We ran DFT-PBE on a neutral F interstitial in rhodochrosite (MnCO3) (R-3c) (40-atom cell) and found that its computed gap between filled and empty levels is 0.225 eV.
When S-site P (site 6 of 6) in ZnCd$_{2}$S$_{3}$ (P3m1) (16.7% P) is calculated with DFT (LDA), the computed gap between filled and empty levels is 0.000 eV.
When a neutral vacant Ge site (site 1 of 4) in ordered Ge$_{0.7}$Si$_{0.3}$ (Cm) (30-atom cell) is calculated with DFT-PBEsol, the computed gap between filled and empty levels is 0.000 eV.
We ran DFT-PBEsol on a neutral vacant Ga site (site 6 of 6) in Ga$_{6}$P$_{5}$As (Cm) (36-atom cell) and found that its computed gap between filled and empty levels is 0.000 eV.